Task: estimate the r2SCAN+rVV10 result for an O vacancy with 2 N in place of 2 O beside it near the interface of amorphous HfO2 on monolayer WS2 (1.1 Å into the amorphous HfO2 from interface 1) (remark: one site in one model; a metastable level in HSE06; includes a wider rearrangement of the stack; the same calculation in HSE06 missed its lab check).
Answer: transition level above valence band of monolayer WS2 (+1/0) 0.22 eV